Simulation summary

Cs3Cl2Br (Immm, orthorhombic)
functional: vdW-DF-cx
G_Hill: 6.34 GPa
E_VRH: 16.54 GPa
isotropic Poisson ratio (VRH): 0.304
longitudinal acoustic velocity (polycrystalline average): 2.541 km/s
isotropic aggregate VS: 1.349 km/s